crystal; symmetry; case; functional; remark; result
CuPd2Mn; Fm-3m, cubic; -; PBE+D2; doubtful; ⟨vF⟩ 6.411 10⁵ m/s
ZnCoTe2; P3m1, trigonal; -; PBE; -; "⟨vF⟩ 3.029 10⁵ m/s; maximum local spin moment 1.707 μB"
1T-PtSe2; -; -; LDA; doubtful; ⟨vF⟩ 4.786 10⁵ m/s
cubic ReO3; Pm-3m, cubic; +0.5% (110) biaxial strain; PW91; -; ⟨vF⟩ 8.516 10⁵ m/s
CdTm; Pm-3m, cubic; lattice parameters set to TmZn values; r2SCAN; -; "⟨vF⟩ 0.971 10⁵ m/s; spin polarisation in the vicinity of the Fermi level -86.06 %; maximum local spin moment 1.493 μB"
Au2Ba; P6/mmm, hexagonal; -; PBE; -; ⟨vF⟩ 6.946 10⁵ m/s
Pb3Y; Pm-3m, cubic; -; r2SCAN; doubtful; ⟨vF⟩ 6.870 10⁵ m/s
TiZrGe2; R-3m, rhombohedral; under uniaxial strain of +1.6% in the [0001] direction, other dimensions fixed; LDA; doubtful; ⟨vF⟩ 3.651 10⁵ m/s
PtMn3; Pm-3m; -; rVV10; "not the ground state; doubtful"; ⟨vF⟩ 3.451 10⁵ m/s
Cd2EuNa; P4/mmm, tetragonal; -; PBE; doubtful; ⟨vF⟩ 3.372 10⁵ m/s
InAgOSe; P3m1, trigonal; -; PBE+D3(BJ); doubtful; ⟨vF⟩ 2.782 10⁵ m/s
ZnHg3; Fm-3m, cubic; -; PBEsol; doubtful; ⟨vF⟩ 13.14 10⁵ m/s
SnCuAg2; P3m1, trigonal; pressurized to 5 GPa; r2SCAN; -; ⟨vF⟩ 9.823 10⁵ m/s
AlTi; Cmmm, orthorhombic; lattice parameters set to MoAl values; rev-vdW-DF2; doubtful; ⟨vF⟩ 3.508 10⁵ m/s
HfN; P63/mmc; -1% biaxial strain in the (0001) plane; PBE; doubtful; ⟨vF⟩ 5.070 10⁵ m/s
SnGe; P63/mmc; -; PBEsol; doubtful; ⟨vF⟩ 9.600 10⁵ m/s